DFT results

A (10-10) slab of intermetallic Mg6PtGa2 [P-62m] (20.1-Å-thick slab) was studied in BEEF-vdW (remark: doubtful: it includes the strain energy of another functional's geometry), where its surface energy γ equals 0.8 J m⁻².

Within DD-r2SCANH, ordered CsNaSe0.5Te0.5 [P4mm] is found to have a computed band gap of 3.8 eV.

A (0 1 0) slab of Ba2HgPSb [P21/m] (11.7-Å-thick slab) was studied in r2SCAN+SOC (remark: doubtful: it includes the strain energy of another functional's geometry), where its surface energy γ equals 0.7 J m⁻².

Ti3WAl2C2 [P3m1] was studied in PBEsol, where its lowest zone-center optical phonon frequency (negative if imaginary) equals 86.74 cm⁻¹.

The point defect Ge_In (site 2 of 3) in ordered In0.375Ga0.625N [Cm] (on 1 of 6 sublattice sites) was studied in optB88-vdW (remark: doubtful: it includes the strain energy of another functional's geometry), where its ΔE_sub equals 0.2 eV.

A 2D sheet of Bi2PoSe2 [R3m] (2-layer) was studied in HISS (remark: doubtful), where its CBM depth below vacuum equals 6.0 eV.

Within r2SCAN+SOC, intermetallic Mg4AgIn5 [P4/mmm] (remark: doubtful: it includes the strain energy of another functional's geometry) is found to have an enthalpy of formation of -0.1 eV/atom.

Within r2SCAN, a (1 1 0) slab of YTaN2O [Pmc21] (9.0-Å-thick slab) is found to have a CBM depth below vacuum of 2.5 eV.

Within r2SCAN, a (0 0 1) slab of Ta4SiSe8 [F-43m] (5.2-Å-thick slab) is found to have a work function Φ of 4.6 eV.

W substituting for Nb in LiSc2NbO6 [R3] (1 in 4) was studied in r2SCAN, where its total spin magnetic moment of the cell equals 1 μB.

The neutral point defect N_i in H2HgNCl [Pmma] (40 atoms/cell) was studied in HSE06+D3(BJ) (remark: doubtful), where its computed max. energy gap near E_F equals 2.509 eV.

Zn substituting for Al in AgAl [Fd-3m] (1 in 16) was studied in rMS-RPBEl (remark: doubtful: it includes the strain energy of another functional's geometry), where its ΔE_sub equals 0.2 eV.